Computed values

| formula | space group | system | method | ΔE vs. the undeformed cell [meV per atom] | average in-plane stress (tensile positive) [GPa] |
|---|---|---|---|---|---|
| ZrMoS₄ | P6̄m2, no. 187 | (0001) in-plane biaxial strain of +2% | rev-vdW-DF2 | 10.22 | 4.137 |
| HfZrMo₄N₆ | P312, no. 149 | (0001) in-plane biaxial strain of -0.5% | PET-OMAD-S (machine-learned potential) | 0.884 | -2.746 |